Calculated properties

amorphous InGaZnO4 with a low mass density of 4.75 g cm⁻³, O atom (neighbours Ga at 1.80 Å (which has 3 O), Ga at 1.86 Å (4 O), Zn at 2.01 Å (4 O); 2.18 Å from the defect) at an O vacancy (charge +2; the missing O was bonded to 1 In, 1 Ga and 1 Zn; nearest metals Zn at 1.9 Å, In at 2.2 Å, Ga at 2.5 Å, Ga at 3.2 Å and Ga at 3.3 Å), 1 eV smearing, energy calibration from the experimental ZnO peak position / r²SCAN with a full core hole (remark: such values missed their lab check; a learned potential made the glass) / O K-edge XANES onset energy at σ = 0.25 Mb: 532.23 eV / O K-edge absorption centroid position in the 528–548 eV window: 538.54 eV / O K-edge NEXAFS peak position (1st of 3): 534.3 eV / O K-edge absorption peak energy (2nd of 3 peaks): 537.8 eV / O K-edge XANES peak position (peak 3 of 3): 539.7 eV
In2O3 in the amorphous phase, O atom (neighbours In at 2.11 Å (which has 5 O), In at 2.12 Å (6 O), In at 2.13 Å (6 O), In at 2.34 Å (6 O)), pristine, quenched model 3, 1 eV broadening, energies calibrated against the measured ZnO peak / LAK with a full core hole on r²SCAN geometries (remark: such values missed their lab check; a learned potential made the glass) / O K-edge XANES onset energy at σ = 0.25 Mb: 531.81 eV / O K-edge absorption centroid position in the 528–548 eV window: 538.11 eV / O K-edge NEXAFS peak position (1st of 4): 533.5 eV / O K-edge absorption peak energy (2nd of 4 peaks): 537.9 eV / O K-edge XANES peak position (peak 3 of 4): 539.8 eV / O K-edge XAS peak position (4th of 4 peaks): 546.5 eV
amorphous In-Ga-Zn-O (In:Ga:Zn = 1:1:2), O atom (neighbours Ga at 1.84 Å (which has 4 O), Ga at 1.87 Å (5 O), Zn at 2.02 Å (4 O)), pristine, quenched model 4, 1 eV broadening, energies calibrated against the measured ZnO peak / LAK with a full core hole on r²SCAN geometries (remark: such values missed their lab check; a learned potential made the glass) / O K-edge XANES onset energy at σ = 0.25 Mb: 532.51 eV / O K-edge absorption centroid position in the 528–548 eV window: 538.71 eV / O K-edge NEXAFS peak position (1st of 3): 534.7 eV / O K-edge absorption peak energy (2nd of 3 peaks): 538.9 eV / O K-edge XANES peak position (peak 3 of 3): 541.8 eV
amorphous In-Zn oxide (In:Zn = 1:1), O atom (neighbours Zn at 1.94 Å (which has 4 O), In at 2.09 Å (5 O), In at 2.24 Å (6 O), Zn at 2.27 Å (4 O); 1.68 Å from the defect) at an O vacancy (charge +2; the missing O was bonded to 1 In and 3 Zn; nearest metals Zn at 1.9 Å, In at 2.1 Å, Zn at 2.2 Å, Zn at 3.1 Å and Zn at 3.2 Å), 1 eV broadening, energy scale calibrated to ZnO's measured peak / r²SCAN with a full core hole (remark: such values missed their lab check; a learned potential made the glass) / O K-edge XANES onset energy at σ = 0.25 Mb: 531.25 eV / O K-edge absorption centroid position in the 528–548 eV window: 538.22 eV / O K-edge NEXAFS peak position (1st of 3): 533.9 eV / O K-edge absorption peak energy (2nd of 3 peaks): 537.8 eV / O K-edge XANES peak position (peak 3 of 3): 541.8 eV
amorphous In-Ga-Zn-O (In:Ga:Zn = 4:1:1), O atom (neighbours Zn at 1.97 Å (which has 4 O), Zn at 2.08 Å (5 O), In at 2.12 Å (5 O), In at 2.21 Å (6 O)), pristine, quenched model 4, 1 eV broadening, energies calibrated against the measured ZnO peak / r²SCAN with a full core hole (remark: such values missed their lab check; a learned potential made the glass) / O K-edge XANES onset energy at σ = 0.25 Mb: 531.93 eV / O K-edge absorption centroid position in the 528–548 eV window: 538.16 eV / O K-edge NEXAFS peak position (1st of 2): 533.9 eV / O K-edge absorption peak energy (2nd of 2 peaks): 538.1 eV
amorphous In-Ga-Zn-O (In:Ga:Zn = 1:3:6), O atom (neighbours Ga at 1.89 Å (which has 5 O), Zn at 1.98 Å (4 O), In at 2.11 Å (6 O), Zn at 2.48 Å (6 O)), pristine, quenched model 4, 1 eV broadening, energies calibrated against the measured ZnO peak / LAK with a full core hole on r²SCAN geometries (remark: such values missed their lab check; a learned potential made the glass) / O K-edge XANES onset energy at σ = 0.25 Mb: 532.40 eV / O K-edge absorption centroid position in the 528–548 eV window: 538.40 eV / O K-edge NEXAFS peak position (1st of 3): 534.2 eV / O K-edge absorption peak energy (2nd of 3 peaks): 537.0 eV / O K-edge XANES peak position (peak 3 of 3): 540.8 eV
amorphous In-Ga-Zn-O (In:Ga:Zn = 5:1:3), O atom (neighbours Zn at 2.11 Å (which has 4 O), In at 2.12 Å (5 O), Zn at 2.20 Å (5 O), In at 2.32 Å (5 O); 2.54 Å from the defect) at an O vacancy (charge +2; the missing O was bonded to 3 In; nearest metals In at 2.3 Å, In at 2.6 Å, In at 2.6 Å, Zn at 2.9 Å and In at 2.9 Å), 1 eV smearing, energy calibration from the experimental ZnO peak position / LAK with a full core hole on r²SCAN geometries (remark: such values missed their lab check; a learned potential made the glass) / O K-edge XANES onset energy at σ = 0.25 Mb: 530.96 eV / O K-edge absorption centroid position in the 528–548 eV window: 538.00 eV / O K-edge NEXAFS peak position (1st of 4): 533.3 eV / O K-edge absorption peak energy (2nd of 4 peaks): 537.2 eV / O K-edge XANES peak position (peak 3 of 4): 539.6 eV / O K-edge XAS peak position (4th of 4 peaks): 544.4 eV
amorphous In-Ga-Zn-O (In:Ga:Zn = 2:1:2), O atom (neighbours Zn at 1.98 Å (which has 4 O), Zn at 2.03 Å (4 O), In at 2.18 Å (6 O), In at 2.23 Å (6 O)), pristine, quenched model 2, 1 eV broadening, energies calibrated against the measured ZnO peak / LAK with a full core hole on r²SCAN geometries (remark: such values missed their lab check; a learned potential made the glass) / O K-edge XANES onset energy at σ = 0.25 Mb: 531.78 eV / O K-edge absorption centroid position in the 528–548 eV window: 538.34 eV / O K-edge NEXAFS peak position (1st of 2): 533.9 eV / O K-edge absorption peak energy (2nd of 2 peaks): 537.1 eV
Ga2O3 in the amorphous phase, O atom (neighbours Ga at 1.83 Å (which has 4 O), Ga at 1.91 Å (5 O), Ga at 1.93 Å (6 O)), pristine, quenched model 2, 1 eV broadening, energies calibrated against the measured ZnO peak / LAK with a full core hole on r²SCAN geometries (remark: such values missed their lab check; a learned potential made the glass) / O K-edge XANES onset energy at σ = 0.25 Mb: 533.03 eV / O K-edge absorption centroid position in the 528–548 eV window: 538.81 eV / O K-edge NEXAFS peak position (1st of 2): 534.9 eV / O K-edge absorption peak energy (2nd of 2 peaks): 541.8 eV
amorphous In-Ga-Zn-O (In:Ga:Zn = 2:1:1), O atom (neighbours Zn at 1.97 Å (which has 4 O), In at 2.06 Å (5 O), In at 2.12 Å (5 O)), pristine, quenched model 1, 1 eV broadening, energies calibrated against the measured ZnO peak / LAK with a full core hole on r²SCAN geometries (remark: such values missed their lab check; a learned potential made the glass) / O K-edge XANES onset energy at σ = 0.25 Mb: 531.22 eV / O K-edge absorption centroid position in the 528–548 eV window: 538.00 eV / O K-edge NEXAFS peak position (1st of 4): 532.8 eV / O K-edge absorption peak energy (2nd of 4 peaks): 536.9 eV / O K-edge XANES peak position (peak 3 of 4): 539.7 eV / O K-edge XAS peak position (4th of 4 peaks): 543.8 eV
amorphous In-Ga-Zn-O (In:Ga:Zn = 1:1:4), O atom (neighbours Ga at 1.83 Å (which has 5 O), Zn at 1.95 Å (4 O), In at 2.06 Å (6 O)), pristine, quenched model 3, 1 eV broadening, energies calibrated against the measured ZnO peak / LAK with a full core hole on r²SCAN geometries (remark: such values missed their lab check; a learned potential made the glass) / O K-edge XANES onset energy at σ = 0.25 Mb: 532.11 eV / O K-edge absorption centroid position in the 528–548 eV window: 538.96 eV / O K-edge NEXAFS peak position (1st of 3): 533.8 eV / O K-edge absorption peak energy (2nd of 3 peaks): 540.1 eV / O K-edge XANES peak position (peak 3 of 3): 545.5 eV
In-Ga-O in the amorphous phase (In:Ga at. ratio 3:1), O atom (neighbours In at 2.11 Å (which has 4 O), In at 2.19 Å (6 O), In at 2.27 Å (6 O), In at 2.45 Å (5 O); 2.59 Å from the defect) at an O vacancy (charge +2; the missing O was bonded to 3 In; nearest metals In at 2.3 Å, In at 2.5 Å, In at 2.6 Å, In at 2.6 Å and Ga at 3.5 Å), 1 eV smearing, energy calibration from the experimental ZnO peak position / r²SCAN with half a core hole (remark: such values missed their lab check; a learned potential made the glass) / O K-edge XANES onset energy at σ = 0.25 Mb: 530.66 eV / O K-edge absorption centroid position in the 528–548 eV window: 537.73 eV / O K-edge NEXAFS peak position (1st of 4): 533.2 eV / O K-edge absorption peak energy (2nd of 4 peaks): 536.9 eV / O K-edge XANES peak position (peak 3 of 4): 538.6 eV / O K-edge XAS peak position (4th of 4 peaks): 545.0 eV
amorphous In-Ga-Zn-O (In:Ga:Zn = 3:1:1), O atom (neighbours In at 2.09 Å (which has 5 O), In at 2.12 Å (5 O), In at 2.12 Å (5 O); 2.35 Å from the defect) at an O vacancy (charge 0; the missing O was bonded to 3 In and 1 Ga; nearest metals In at 1.7 Å, Ga at 1.7 Å, In at 2.6 Å, In at 2.8 Å and In at 3.5 Å), 1 eV smearing, energy calibration from the experimental ZnO peak position / r²SCAN with a full core hole (remark: such values missed their lab check; a learned potential made the glass) / O K-edge XANES onset energy at σ = 0.25 Mb: 531.06 eV / O K-edge absorption centroid position in the 528–548 eV window: 538.40 eV / O K-edge NEXAFS peak position (1st of 3): 532.4 eV / O K-edge absorption peak energy (2nd of 3 peaks): 537.1 eV / O K-edge XANES peak position (peak 3 of 3): 540.1 eV
amorphous In-Ga-Zn oxide (In:Ga:Zn = 1:3:2), O atom (of those within 4 Å) whose 1s level changes most at an O vacancy (charge +2) / r²SCAN with a full core hole (remark: such values missed their lab check; a learned potential made the glass; some sites include a lasting rearrangement of the glass) / O K-edge onset (σ = 0.25 Mb, 1 eV broadening, calibrated to expt. ZnO peak, avg. of 16 sites): 532.18 eV / minimum O K-edge absorption onset over 16 sites (cross-section threshold 0.25 Mb, 1 eV broadening, calibrated to the measured ZnO peak): 531.46 eV / max E_onset of the O K edge (16 sites, σ_abs = 0.25 Mb, broadening 1 eV, aligned to exp. ZnO peak): 532.90 eV / 1σ scatter of the O K-edge XAS onset over 16 sites: 0.43 eV / mean E_onset at the O K edge (5 sites bonded to 2 Ga + 1 Zn, threshold 0.25 Mb, broadening 1 eV, calibrated to expt. ZnO peak): 531.99 eV / O K-edge XAS leading-edge position at a cross section of 0.25 Mb, averaged across the 3 absorbing atoms each bonded to 3 Ga, with 1 eV broadening and energies calibrated to the measured ZnO peak: 532.41 eV
amorphous In-Ga-Zn-O (In:Ga:Zn = 3:1:2), O atom (neighbours Ga at 1.88 Å (which has 4 O), Zn at 1.90 Å (4 O), Zn at 1.95 Å (4 O), Zn at 2.10 Å (4 O)), pristine, quenched model 4, 1 eV broadening, energies calibrated against the measured ZnO peak / r²SCAN with half a core hole (remark: such values missed their lab check; a learned potential made the glass) / O K-edge XANES onset energy at σ = 0.25 Mb: 532.76 eV / O K-edge absorption centroid position in the 528–548 eV window: 539.10 eV / O K-edge NEXAFS peak position (1st of 2): 537.6 eV / O K-edge absorption peak energy (2nd of 2 peaks): 542.5 eV
amorphous In-Ga-Zn oxide (In:Ga:Zn = 10:1:1), O atom (neighbours In at 2.09 Å (which has 5 O), In at 2.13 Å (4 O), Zn at 2.17 Å (4 O), In at 2.39 Å (5 O); 1.39 Å from the defect) at an O vacancy (charge +2; the missing O was bonded to 4 In; nearest metals In at 2.1 Å, In at 2.4 Å, In at 2.6 Å, In at 2.6 Å and Zn at 3.4 Å), 1 eV broadening, energy scale calibrated to ZnO's measured peak / r²SCAN with half a core hole (remark: such values missed their lab check; a learned potential made the glass) / O K-edge XANES onset energy at σ = 0.25 Mb: 531.43 eV / O K-edge absorption centroid position in the 528–548 eV window: 537.94 eV / O K-edge NEXAFS peak position (1st of 2): 534.0 eV / O K-edge absorption peak energy (2nd of 2 peaks): 537.2 eV
amorphous In-Ga-Zn-O (In:Ga:Zn = 4:2:3), O atom (neighbours Ga at 1.82 Å (which has 4 O), Ga at 1.83 Å (4 O), In at 2.20 Å (6 O)), pristine, quenched model 3, 1 eV broadening, energies calibrated against the measured ZnO peak / LAK with a full core hole on r²SCAN geometries (remark: such values missed their lab check; a learned potential made the glass) / O K-edge XANES onset energy at σ = 0.25 Mb: 532.38 eV / O K-edge absorption centroid position in the 528–548 eV window: 538.93 eV / O K-edge NEXAFS peak position (1st of 3): 534.6 eV / O K-edge absorption peak energy (2nd of 3 peaks): 537.1 eV / O K-edge XANES peak position (peak 3 of 3): 546.4 eV
amorphous In-Ga-Zn-O (In:Ga:Zn = 1:2:1), O atom (neighbours Ga at 1.85 Å (which has 5 O), Zn at 1.91 Å (4 O), In at 2.13 Å (7 O)), pristine, quenched model 2, 1 eV broadening, energies calibrated against the measured ZnO peak / r²SCAN with a full core hole (remark: such values missed their lab check; a learned potential made the glass) / O K-edge XANES onset energy at σ = 0.25 Mb: 531.87 eV / O K-edge absorption centroid position in the 528–548 eV window: 539.07 eV / O K-edge NEXAFS peak position (1st of 4): 533.8 eV / O K-edge absorption peak energy (2nd of 4 peaks): 538.6 eV / O K-edge XANES peak position (peak 3 of 4): 541.9 eV / O K-edge XAS peak position (4th of 4 peaks): 547.0 eV
In-Ga-O in the amorphous phase (In:Ga at. ratio 1:1), O atom (neighbours Ga at 1.88 Å (which has 3 O), In at 2.12 Å (6 O), In at 2.17 Å (6 O); 3.1 Å from the defect) at an O vacancy (charge 0; the missing O was bonded to 1 In and 2 Ga; nearest metals Ga at 1.5 Å, Ga at 1.6 Å, In at 2.3 Å, In at 3.5 Å and Ga at 3.6 Å), 1 eV smearing, energy calibration from the experimental ZnO peak position / LAK with a full core hole on r²SCAN geometries (remark: such values missed their lab check; a learned potential made the glass; includes a lasting rearrangement of the glass) / O K-edge XANES onset energy at σ = 0.25 Mb: 531.64 eV / O K-edge absorption centroid position in the 528–548 eV window: 538.08 eV / O K-edge NEXAFS peak position (1st of 2): 533.5 eV / O K-edge absorption peak energy (2nd of 2 peaks): 539.5 eV
amorphous In-Ga-Zn oxide (In:Ga:Zn = 5:1:6), O atom (neighbours Zn at 1.90 Å (which has 4 O), In at 2.04 Å (6 O), Zn at 2.12 Å (4 O), In at 2.24 Å (6 O)), defect-free, quenched sample 4, 1 eV broadening, energy scale calibrated to ZnO's measured peak / LAK with a full core hole on r²SCAN geometries (remark: such values missed their lab check; a learned potential made the glass) / O K-edge XANES onset energy at σ = 0.25 Mb: 531.68 eV / O K-edge absorption centroid position in the 528–548 eV window: 538.44 eV / O K-edge NEXAFS peak position (1st of 3): 533.9 eV / O K-edge absorption peak energy (2nd of 3 peaks): 538.5 eV / O K-edge XANES peak position (peak 3 of 3): 544.2 eV
In-Zn-O in the amorphous phase (In:Zn at. ratio 1:3), O atom (neighbours Zn at 1.95 Å (which has 4 O), Zn at 2.13 Å (4 O), In at 2.18 Å (5 O), In at 2.30 Å (6 O); 2.21 Å from the defect) at an O vacancy (charge +2; the missing O was bonded to 1 In and 4 Zn; nearest metals Zn at 2.0 Å, Zn at 2.0 Å, In at 2.3 Å, Zn at 2.8 Å and Zn at 2.9 Å), 1 eV smearing, energy calibration from the experimental ZnO peak position / r²SCAN with half a core hole (remark: such values missed their lab check; a learned potential made the glass) / O K-edge XANES onset energy at σ = 0.25 Mb: 531.44 eV / O K-edge absorption centroid position in the 528–548 eV window: 538.29 eV / O K-edge NEXAFS peak position (1st of 4): 533.7 eV / O K-edge absorption peak energy (2nd of 4 peaks): 535.6 eV / O K-edge XANES peak position (peak 3 of 4): 540.0 eV / O K-edge XAS peak position (4th of 4 peaks): 546.0 eV